DFT results

ScSe₂ (space group P1̄), 2D slab, 1 layer thick | PET-OMAD-S+D3(BJ) (machine-learned potential) | energy of cleavage 0.8 J/m²
GaS₂ (space group P1̄), 2D slab, 1 layer thick | HSE06+D3 | energy of cleavage 0.2 J/m²
HfPt₃S₈ (space group C2/m), 2D slab, 2 layers thick | MACE-MPA-0+D3(BJ) (machine-learned potential) | energy of cleavage 0.6 J/m²
GeSSe (space group Pmm2), sheet, 3 layers | r²SCAN+D3(BJ) | energy of cleavage 0.3 J/m²
CoAsO4 (space group C2/m), sheet, 1 layer | PET-OMAD-S+D3(BJ) (machine-learned potential) | energy of cleavage 0.4 J/m²
Bi5SbSe2Te7 (space group Cm), sheet, 1 layer | HSE06+D3 | energy of cleavage 0.3 J/m²
Hf₂ZrSn₂S₁₀ (space group Cm), 2D slab, 2 layers thick | SevenNet-0+D3(BJ) (machine-learned potential) | energy of cleavage 0.4 J/m²
CoSBr (space group C2/m), 2D slab, 2 layers thick | LDA | energy of cleavage 0.3 J/m²
RhSbS₃ (space group P2₁/m), 2D slab, 3 layers thick | LDA | energy of cleavage 0.2 J/m²
ZrGeSeTe₃ (space group Cmc2₁), 2D slab, 1 layer thick | HSE06+D3 | energy of cleavage 0.3 J/m²
TaPtSe3Te (space group Cm), sheet, 1 layer | r²SCAN+D3(BJ) | energy of cleavage 0.4 J/m²
HfZrS4 (space group C2/c), sheet, 1 layer | HSE06+D3 | energy of cleavage 0.2 J/m²